DFT results

Compound	Case	Theory	Remark	Bader charge of Hf (ground state) [e]	Bader charge of Hf (with the core hole, counting its charge) [e]	Adsorbate's gain of Bader electrons with the core hole (which overstates the charge transfer)
(-111)-oriented monoclinic HfO2 after surface hydroxylation (2.3 × 10¹⁴ terminal and 2.3 × 10¹⁴ bridging OH groups/cm²)	Hf atom (in C4H12HfN2; bonded to 2 N, and to 4 O of the surface) of the adsorbed product of the step O-H* + O-Hf(NMe2)3* → (O)2Hf(NMe2)2* + HNMe2 (earlier: Hf(NMe2)4 binds at O-H and loses NMe2 as HNMe2), coverage 0.76 × 10¹⁴ cm⁻²	r2SCAN on r2SCAN+rVV10 geometries	the product may have lower forms	2.45	2.52	0.49